{"formula": "reaction 2 NiCp(NO)(g) + 5 [Al(CH3)2Cl]2(g) + 25/2 H2(g) → Ni2Al3(s) + 2 AlCp(g) + 5 Al(CH3)Cl2(g) + 15 CH4(g) + 2 NH3(g) + 2 H2O(g)", "xc": "rev-vdW-DF2", "remark": "this method missed its lab check, putting depositions too far uphill", "ZPE-uncorrected reaction energy (electronic energies only) [eV]": -10.76, "reaction free energy at 200 °C with each gas at 1 bar [eV]": -13.25, "reaction free energy at 300 °C with each gas at 1 bar [eV]": -14.11, "reaction free energy at 400 °C with each gas at 1 bar [eV]": -14.91}